Simulation summary

With optB86b-vdW on r2SCAN geometries, we obtain for Sc dissolved in Cu (Fm-3m, cubic) (remark: the same calculation in r2SCAN missed its lab check on differences between solutes) an activation energy for vacancy-mediated diffusion at equilibrium, referenced to the most stable site of 1.56 eV.

With DFT (r2SCAN), we obtain for Sb dissolved in Ru (P6_3/mmc, hexagonal) (remark: this method missed its lab check on differences between solutes) an activation energy for vacancy-mediated diffusion at equilibrium, referenced to the most stable site of 4.65 eV.